Simulation summary

Task: estimate the hybrid DFT (HSE06) result for a neutral Sn vacancy in InSnBi (space group P3m1) (27-atom cell, from the pure elements) (remark: doubtful: it includes the strain energy of another functional's geometry).
Answer: formation energy 0.00 eV

Q: What does DFT-PBEsol give for the Re(W) defect in tetragonal W2B (space group I4/mcm, #140) (1 in 16)?
A: The density of states within about 0.4 eV of the Fermi energy is 0.552 states/eV per atom.

Task: estimate the DFT-PBEsol result for the (11-20) face of trigonal ordered Cd0.5Hg0.5S0.5Se0.5 (space group P3m1, #156) (4.2 Å film).
Answer: theoretical smallest direct gap 1.762 eV

Task: estimate the hybrid DFT (HSE06) result for the neutral Ar(i) defect in trigonal BaIrAlO6 (space group P312, #149) (54-atom cell, from the pure elements) (remark: doubtful: it includes the strain energy of another functional's geometry).
Answer: formation energy 2.83 eV

Q: What does DFT-PBEsol give for the (110) face of tetragonal Ir2PdGa3 (space group P4/mmm, #123) (10.3 Å film)?
A: The density of states within about 0.2 eV of the Fermi energy is 0.454 states/eV per atom.

Task: estimate the DFT (r2SCAN) result for a neutral O vacancy (3-fold site) in Na2ScCrO4 (space group P2/m) (32-atom cell, from the pure elements).
Answer: formation energy 6.08 eV

Task: estimate the HISS result for the (100) face of tetragonal In3Sn (space group I4/mmm, #139) (7.0 Å film) (remark: doubtful).
Answer: density of states within about 0.2 eV of the Fermi energy 0.502 states/eV per atom

Task: estimate the MACE-MPA-0 (machine-learned potential) result for monoclinic Sc5Bi3SbTe (space group Cm, #8).
Answer: bulk modulus 61 GPa

Task: estimate the DFT-PBEsol result for the (110) face of tetragonal Mg4Pd5Au (space group P4/mmm, #123) (9.1 Å film).
Answer: theoretical band-gap energy 0.00 eV

Q: What does hybrid DFT (HSE06) give for the neutral V(Ge) defect (site 8 of 13) in monoclinic SnGe13 (space group Cm, #8) (42-atom cell, Ge-rich) (remark: doubtful: it includes the strain energy of another functional's geometry)?
A: The formation energy is 2.97 eV.

Task: estimate the DFT (r2SCAN) result for the (010) surface of Zr2Ta3Ge4 (space group P21/c) (6.9 Å film).
Answer: nearest-neighbor distance averaged over all atoms 2.630 angstrom, film thickness (nucleus to nucleus) 5.636 angstrom and separation of the closest pair of atoms 2.528 angstrom

Q: What does mBEEF give for the (100) surface of Th2NBiO (space group I-4m2) (8.1 Å film)?
A: The electron work function is 3.00 eV.